Formula; System; Method; Remark; Energy of the final state relative to the neutral passivated site alone and H2O in the gas [eV]
Si dangling bond back-bonded to three O atoms near the interface of SiO₂ on Si₀.₅Ge₀.₅(001) strained to Si; 3.6 Å into the amorphous SiO2 from interface 2, total charge 0, reaction: Si-H + H2O → Si-OH + H2; DFT (r2SCAN); "one path at one site in one model; an end point may not be fully relaxed; the products have a lower arrangement; not checked against measurements"; -0.78